ordered Mg$_{0.75}$Cd$_{0.25}$Te (space group No. 215), Ge dopant on a Mg site (Ge$_{Mg}$), ordered alloy | r2SCAN+rVV10 | Bader charge on Ge for defect charge state q = +2 0.53 e | Bader charge on Ge for defect charge state q = +1 0.50 e | Bader charge on Ge for defect charge state q = 0 0.50 e